rutile-type RuO2, (110)-oriented surface, slab thickness = 15.8 Å by SCAN+rVV10 → work function 5.5 eV [lab value: RuO2 (P42/mnm): work function = 4.8 eV]
TaNbAu2 (space group Cmm2), (010)-oriented surface, slab thickness = 8.4 Å by r2SCAN → work function 4.7 eV
bct Sn (space group I4/mmm), (001)-oriented surface, slab thickness = 16.9 Å by optB86b-vdW → work function 4.2 eV [lab value: Sn (phase not stated): work function = 4.42 eV (polycrystal, less well substantiated, contact potential difference)]
Ca2ScOsO6 (space group P21/c), (010) surface, 8.4 Å film by PBEsol (remark: not the ground state) → work function 4.5 eV
MgAg3Zn3, (0001)-oriented slab, approximately 9 Å thick, indexed in the ordered unit cell, with Cu on the outermost Ag sites by PBEsol → work function 4.4 eV
Sc4Ru2ZnGa (space group R-3m), (11-20)-oriented surface, slab thickness = 4.6 Å by HSE06 → work function 3.2 eV
Ag2TcBr6 (space group R-3), atomically thin sheet, 2-layer slab by MS-B86bl → work function 5.7 eV
Ba, (0001)-oriented slab, approximately 14 Å thick, with Sr on the outermost Ba sites by vdW-DF-cx → work function 0.9 eV
WMo2Ge6 (space group Fmmm), (001)-oriented surface, slab thickness = 14.0 Å by r2SCAN+rVV10 → work function 4.3 eV
Ta4InSe4S4 (space group F-43m), (001)-oriented surface, slab thickness = 10.4 Å by r2SCAN → work function 4.7 eV
Mg4In3Ga2, (110)-oriented slab, approximately 8 Å thick, indexed in the ordered unit cell, with Al on the outermost In sites by PBEsol → work function 3.6 eV
Hf2Nb2CN3 (space group P2/m), (110)-oriented surface, slab thickness = 13.3 Å by r2SCAN → work function 3.7 eV